{"compound": "MgCu4Sn", "space_group": "F-43m", "method": "DFT (r2SCAN)", "ΔEf [eV atom⁻¹]": -0.12}
{"compound": "orthorhombic copper(I) dicyanamide (CuC2N3)", "space_group": "Cmcm, no. 63", "system": "(110) surface plane", "method": "r²SCAN+rVV10", "valence band maximum below the vacuum level [eV]": 5.73}